amorphous InGaZnO4, In atom (bonded to 6 O at 2.06 to 2.41 Å), defect-free, quenched sample 3 / LAK on r2SCAN geometries (remark: such values missed their lab check, which had only other elements; a learned potential made the glass; the sign means little, as η is near 1) / ¹¹⁵In nuclear quadrupole coupling constant (C_Q): -284 MHz